Calculated properties

Task: estimate the r2SCAN meta-GGA result for a Si dangling bond (backed by two Si and one O) with added H near the interface of SiO2 on Si0.75Ge0.25(001) strained to Si (distance from interface 2 into the Si₀.₇₅Ge₀.₂₅: 0.8 Å) (remark: one site in one model; this method missed its lab check).
Answer: silicon-hydrogen bond length, charge state 0 1.465 Å, Si-H stretch harmonic vibrational frequency in the 0 charge state 2342 cm^-1, Si-H stretch wavenumber with anharmonic correction, charge 0 2285 cm^-1, harmonic Si–D stretching frequency, charge state 0 1685 cm^-1 and anharmonic ν(Si-D), q = 0 1655 cm^-1